First-principles data

bare W(110), surface W atom (bonded to 10 W, and to N of the adsorbate; 0.1 Å above the adsorbate-free surface's top heavy atom; one of 4 alike) beside reacted Ta(NMe2)5 (split into C8H24N4Ta (on W) and C2H6N (on W)), coverage 0.88 per nm²
functional: PBEsol ΔSCF on r²SCAN+rVV10 geometries
remark: its lab check passed, but had no case like this; other products may be lower
W 4f7/2 BE (vs. E_F, one-point calibration to experiment): 31.24 eV
W 4f7/2 chemical shift referenced to the substrate's own W 4f7/2 line: -0.16 eV